Computed values

crystal  space group  case  functional  strain energy [meV/atom]  avg. in-plane stress (+ = tension) [GPa]
Al2WO6  P-31m  -2.4% biaxial strain in the (0001) plane  r2SCAN+D3(BJ)-ATM  17.67  -13.10